Computed values

PBE+U run on VCrF5 (C2/c, monoclinic) finished: ΔE_f = -3.07 eV per atom
DFT-r2SCAN run on Ru4EuSrAs4 (P4/mmm, tetragonal) finished: ΔE_f = -0.78 eV per atom
DFT-r2SCAN run on NaLiMnO2 (P-4m2) finished: ΔE_f = -1.76 eV per atom
DFT-r2SCAN run on strontium selenate (Cmcm, orthorhombic) finished: ΔE_f = -1.84 eV per atom; vs experimental value: SrSeO4 (P21/c): formation enthalpy = -1143 kJ/mol (298 K)
DFT-r2SCAN run on Ta2HfB6 (P6/mmm, hexagonal) finished: ΔE_f = -0.82 eV per atom
DFT-r2SCAN run on Rh4MnScSb2 (R-3m, rhombohedral) finished: ΔE_f = -0.64 eV per atom
DFT-r2SCAN run on RuSeS (Pmn21) finished: ΔE_f = -0.57 eV per atom
DFT-HSE06 run on Cu2SiSe3 (Cc, monoclinic) finished: ΔE_f = -0.43 eV per atom
DFT-r2SCAN run on Cu6SnWS8 (F-43m) finished: ΔE_f = -0.49 eV per atom
DFT-r2SCAN run on YbU2ON2 (I4/mmm) finished: ΔE_f = -2.02 eV per atom
DFT-r2SCAN run on Ni2NaO4 (I4_1/amd, tetragonal) finished: ΔE_f = -1.16 eV per atom
DFT-r2SCAN run on Os3Mn (P6_3/mmc, hexagonal) finished: ΔE_f = -0.03 eV per atom
DFT-r2SCAN run on Al3Pt2K (P-3m1, trigonal) finished: ΔE_f = -0.70 eV per atom
r2SCAN+rVV10 run on ZnEuPBr (R-3m, rhombohedral) finished: ΔE_f = -1.37 eV per atom
DFT-r2SCAN run on GdMg5Cu2 (Immm) finished: ΔE_f = -0.07 eV per atom
r2SCAN+D4 run on Au12Se2S5 (P2, monoclinic) finished: ΔE_f = -0.03 eV per atom
DFT-PBE run on Al2SiO2N2 (P2_1/m, monoclinic) finished: ΔE_f = -1.98 eV per atom
r2SCAN+U run on CrFeO3 (R-3, rhombohedral) finished: ΔE_f = -2.03 eV per atom
DFT-r2SCAN run on BiOsSe (P21/c) finished: ΔE_f = -0.04 eV per atom
r2SCAN+rVV10 run on ZrTiN2Cl2 (P21/m) finished: ΔE_f = -1.98 eV per atom
DFT-r2SCAN run on SnMnS2 (P4/nmm, tetragonal) finished: ΔE_f = -0.71 eV per atom
r2SCAN+D4 run on NOBr3 (P2_1/m, monoclinic) finished: ΔE_f = 0.05 eV per atom
DFT-r2SCAN run on HfTi3C4 (Cmmm) finished: ΔE_f = -0.96 eV per atom
r2SCAN+rVV10 run on H5O2I (Cm, monoclinic) finished: ΔE_f = -0.84 eV per atom
DFT-r2SCAN run on PtRh5B2 (Pmn2_1, orthorhombic) finished: ΔE_f = -0.21 eV per atom
DFT-r2SCAN run on Mo5Li3N8 (P2/m, monoclinic), no spin finished: ΔE_f = -0.73 eV per atom
DFT-r2SCAN run on Ti4H7 (P-43m, cubic) finished: ΔE_f = -0.52 eV per atom
DFT-HSE06 run on AlTlCs2F6 (Fm-3m, cubic) finished: ΔE_f = -3.06 eV per atom
BEEF-vdW run on CsKNaSb (R3m) finished: ΔE_f = -0.41 eV per atom
r2SCAN+U run on PbFeO3 (P4mm) finished: ΔE_f = -1.28 eV per atom
DFT-HSE06 run on BeB2O4 (P-1, triclinic) finished: ΔE_f = -2.61 eV per atom
DFT-PBE run on Li2SiO3 (C2/m) finished: ΔE_f = -2.44 eV per atom; vs experimental value: Li2SiO3 (Cmc21): formation enthalpy = -1648.1 kJ/mol (298 K)